- Ti3Fe8Al (space group R3m), neutral Ti vacancy (next to 12 Fe and 4 Ti), 36-atom cell: DFT-r2SCAN (remark: doubtful) spin polarisation near the Fermi level -1.21 %, net spin moment of the cell 38.8 μB, largest spin moment on one atom 2.193 μB
- Hf4 Mn1 N24 Nb4 Ti15 (space group I4mm, tetragonal): DFT-r2SCAN spin polarisation near the Fermi level -1.39 %, largest spin moment on one atom 3.922 μB
- MnAu2Ag6 (space group C2/m), (001) surface, 12.1 Å film: DFT-PBEsol (remark: doubtful) spin polarisation near the Fermi level -15.68 %
- Ac1 Co1 O6 Os1 (space group P312, trigonal), neutral oxygen vacancy, 27-atom supercell: r2SCAN+rVV10 (remark: doubtful: the run may have ended in a false, metastable or unconverged electronic or spin state) spin polarisation near the Fermi level 67.71 %, net spin moment of the cell 7.998 μB
- Ba5 O14 V5 (space group P-3m1, trigonal), bismuth atom occupying a vanadium lattice site (site 2 of 3), 1 of 5 replaced: DFT-r2SCAN (remark: doubtful) spin polarisation near the Fermi level 87.92 %, net spin moment of the cell 1 μB
- Cr1 Ni7 (space group P4/mmm, tetragonal), neutral chromium vacancy, 32-atom supercell: DFT-PBEsol (remark: doubtful: the cells may be in different spin or electronic states, so their differences needn't come from the stated change) spin polarisation near the Fermi level -29.29 %, net spin moment of the cell 9.612 μB, largest spin moment on one atom 1.134 μB
- Co1 La1 Ni1 (space group P-6m2, hexagonal), neutral nitrogen interstitial, 24-atom supercell: DFT-PBEsol spin polarisation near the Fermi level -4.56 %, net spin moment of the cell 2.149 μB, largest spin moment on one atom 0.961 μB
- Al1 Co1 Nb1 Pt1 (space group F222, orthorhombic): DFT-PBEsol spin polarisation near the Fermi level 26.45 %, shear modulus (Hill average) 55.88 GPa, Young's modulus (Hill average) 153.9 GPa, largest spin moment on one atom 0.901 μB, Poisson's ratio (Hill average) 0.377, longitudinal speed of sound in a polycrystal 5.093 km/s
- Fe4 Pd2 Pt3 (space group C2/m, monoclinic), (100) slab, 8.0 Å thin film: HSE12s (remark: doubtful) spin polarisation near the Fermi level -23.08 %
- Al5 Fe4 Ir1 (space group P4/mmm, tetragonal), (110) slab, 4.1 Å thin film: DFT-HSE06 (remark: doubtful) spin polarisation near the Fermi level 62.55 %
- MnPt2Zn8 (space group Immm), (010) surface, 3.5 Å film: optB88-vdW (remark: not the ground state; doubtful) spin polarisation near the Fermi level -34.69 %
- Co2PtNi3 (space group R-3m): DFT-HSE06 (remark: doubtful: the cells may be in different spin or electronic states, so their differences needn't come from the stated change) spin polarisation near the Fermi level -50.05 %, largest spin moment on one atom 2.199 μB
- PuGe3 (space group Pm-3m), (111) surface, 4.8 Å film: DFT-r2SCAN (remark: not the ground state) spin polarisation near the Fermi level 49.11 %, largest spin moment on one atom 5.252 μB
- O2 Pu1 (space group Fm-3m, cubic), nitrogen atom occupying an oxygen lattice site, 1 of 16 replaced: DFT-HSE06 (remark: doubtful) spin polarisation near the Fermi level 100 %
- ordered Hf$_{0.75}$Zr$_{0.25}$Fe (space group P4/mmm, tetragonal), (110) slab, 4.4 Å thin film: DFT-r2SCAN spin polarisation near the Fermi level -42.40 %, largest spin moment on one atom 2.358 μB
- diamond cubic Sn, substitutional molybdenum, 1 of 32 replaced: AM05 (remark: doubtful) spin polarisation near the Fermi level -5.54 %
- Fe5 Ni3 Pd1 Pt1 (space group Amm2, orthorhombic), (010) slab, 3.6 Å thin film: DFT-PBEsol (remark: doubtful) spin polarisation near the Fermi level -55.74 %
- Co4 Mo1 Nb1 (space group P-6m2, hexagonal), iridium atom occupying a cobalt lattice site (site 2 of 3), 1 of 24 replaced: DFT-r2SCAN spin polarisation near the Fermi level -31.85 %, net spin moment of the cell 42.1 μB, largest spin moment on one atom 1.847 μB
- Cu2 O4 Sc1 (space group C2/c, monoclinic), zirconium atom occupying a scandium lattice site, 1 of 4 replaced: GAM spin polarisation near the Fermi level 29.61 %, net spin moment of the cell 4.362 μB, largest spin moment on one atom 0.297 μB
- Sr2IrGaO6 (space group C2/m), neutral O interstitial, 30-atom cell: DFT-r2SCAN spin polarisation near the Fermi level -72.66 %
- Ni5 Sn1 (space group R32, rhombohedral): DFT (LDA) (remark: doubtful: the run may have ended in a false, metastable or unconverged electronic or spin state) spin polarisation near the Fermi level -1.51 %, largest spin moment on one atom 0.023 μB
- F5 Pd1 Pt1 (space group C2/c, monoclinic), iridium atom occupying a platinum lattice site, 1 of 4 replaced: DFT-HSE06 spin polarisation near the Fermi level -37.24 %, largest spin moment on one atom 1.200 μB
- B2 Fe1 Rh5 Ti2 (space group P4/mbm, tetragonal), neutral titanium vacancy, 40-atom supercell: DFT-PBEsol (remark: doubtful) spin polarisation near the Fermi level -23.97 %, net spin moment of the cell 16.1 μB
- F6 Li1 Rb2 V1 (space group Fm-3m, cubic): DFT (LDA) spin polarisation near the Fermi level 100 %, largest spin moment on one atom 1.807 μB
- Ti2Co3Ni (space group R-3m), Ta substituting for Ti, 1 in 8: r2SCAN+rVV10 spin polarisation near the Fermi level -24.54 %, net spin moment of the cell 11.44 μB, largest spin moment on one atom 1.570 μB
- Ag1 Mg4 Sc3 (space group P4/mmm, tetragonal), titanium atom occupying a scandium lattice site (14-fold site), 1 of 12 replaced: HISS spin polarisation near the Fermi level 5.21 %, net spin moment of the cell 1.993 μB, largest spin moment on one atom 2.010 μB
- Al1 C1 Cr2 (space group R-3m, rhombohedral): DFT-PBEsol (remark: doubtful: the average over energy may be far from the value at the Fermi level itself, and can even change the other way) spin polarisation near the Fermi level -14.87 %
- Cl2 I1 V1 (space group Amm2, orthorhombic), hafnium atom occupying a vanadium lattice site, 1 of 8 replaced: r2SCAN+D3(BJ) spin polarisation near the Fermi level 99.40 %, net spin moment of the cell 15 μB, largest spin moment on one atom 2.179 μB
- L12 CrCo$_3$: r2SCAN+rVV10 (remark: doubtful: the cells may be in different spin or electronic states, so their differences needn't come from the stated change) spin polarisation near the Fermi level -13.80 %, largest spin moment on one atom 1.369 μB
- Al2 Fe1 (space group Fd-3m, cubic), silicon atom occupying an aluminum lattice site (14-fold site), 1 of 16 replaced: DFT-PBEsol spin polarisation near the Fermi level -0.79 %
- C1 Co1 La1 (space group P4$_2$/mmc, tetragonal), gadolinium atom occupying a lanthanum lattice site, 1 of 8 replaced: DFT-r2SCAN spin polarisation near the Fermi level -35.01 %, largest spin moment on one atom 6.973 μB
- CrPt4Cu3 (space group C2/m), Au substituting for Cu (next to 4 Cr and 8 Pt), 1 in 12: DFT-r2SCAN (remark: doubtful: the average over energy may be far from the value at the Fermi level itself, and can even change the other way) spin polarisation near the Fermi level 25.69 %